formula, symmetry, theory, result
TbMnB4, Pbam, r2SCAN, "electrons per atom (filled shells, Tb 5d) 2.1; band centre from the Fermi level (filled shells, Tb 5d) -4.13 eV; electrons per atom (filled shells, Mn 3d) 5.6; band centre from the Fermi level (filled shells, Mn 3d) -2.71 eV; electrons per atom (filled shells, B 2p) 2.5; band centre from the Fermi level (filled shells, B 2p) -4.48 eV"
manganese carbide Mn₃C₂, #62, r2SCAN, "electrons per atom (filled shells, Mn 3d) 5.6; band centre from the Fermi level (filled shells, Mn 3d) -2.99 eV; electrons per atom (filled shells, C 2p) 3.5; band centre from the Fermi level (filled shells, C 2p) -4.77 eV"
GeS, #160, r²SCAN+rVV10, "electrons per atom (filled shells, Ge 4s) 1.9; band centre from the valence band top (filled shells, Ge 4s) -7.15 eV; electrons per atom (filled shells, Ge 4p) 1.9; electrons per atom (filled shells, S 3p) 4.4; band centre from the valence band top (filled shells, S 3p) -4.15 eV"
ordered SrCu₂Ge₀.₅Si₁.₅, #115, r2SCAN, "electrons per atom (filled shells, Cu 3d) 9.7; band centre from the Fermi level (filled shells, Cu 3d) -3.51 eV; electrons per atom (filled shells, Ge 4s) 1.6; band centre from the Fermi level (filled shells, Ge 4s) -8.50 eV; electrons per atom (filled shells, Ge 4p) 3.2; band centre from the Fermi level (filled shells, Ge 4p) -3.27 eV"
PtGeSi, #14, r2SCAN, "electrons per atom (filled shells, Pt 5d) 8.9; band centre from the Fermi level (filled shells, Pt 5d) -4.26 eV; electrons per atom (filled shells, Ge 4s) 1.5; band centre from the Fermi level (filled shells, Ge 4s) -8.18 eV; electrons per atom (filled shells, Ge 4p) 2.6; band centre from the Fermi level (filled shells, Ge 4p) -3.21 eV"
yttrium sulfide Y₃S₄, #139, r2SCAN, "electrons per atom (filled shells, Y 4d) 1.9; electrons per atom (filled shells, S 3p) 4.7; band centre from the Fermi level (filled shells, S 3p) -4.29 eV"
K2NiF4-type Ba₂RuO₄, -, r2SCAN, "electrons per atom (filled shells, Ba 5p) 5.9; band centre from the Fermi level (filled shells, Ba 5p) -12.20 eV; electrons per atom (filled shells, Ru 4d) 5.9; band centre from the Fermi level (filled shells, Ru 4d) -3.81 eV; electrons per atom (filled shells, O 2p) 5.0; band centre from the Fermi level (filled shells, O 2p) -3.57 eV"
scandium rhodium germanide ScRhGe, #46, r2SCAN, "electrons per atom (filled shells, Sc 3d) 1.8; band centre from the Fermi level (filled shells, Sc 3d) -2.23 eV; electrons per atom (filled shells, Rh 4d) 8.3; band centre from the Fermi level (filled shells, Rh 4d) -2.83 eV; electrons per atom (filled shells, Ge 4s) 1.4; band centre from the Fermi level (filled shells, Ge 4s) -9.31 eV"